First-principles data

| Compound | System | Functional | Remark | e²qQ/h for ¹⁷O [MHz] | Atomic spin population (Voronoi partitioning) [electrons] |
|---|---|---|---|---|---|
| MgO | vacancy-F pair (VMg–FO), charge +2, spin 3/2, about C2v symmetry, nucleus: O with 6 Mg at 2.04 to 2.14 Å, 2.95 Å from the atom with the most spin, mean of 2 alike | r2SCAN on HSE06 geometries | HSE06, which gave the structure, may spread the hole too far | -0.76 | 0.039 |